crystal; space group; functional; cell volume per atom [A^3/atom]
ordered Mg0.5Zn0.5Te; Cm; DFT-PBEsol; 31
ordered Hg0.5Zn0.5Se; P3m1; PET-OMat-S (machine-learned potential); 27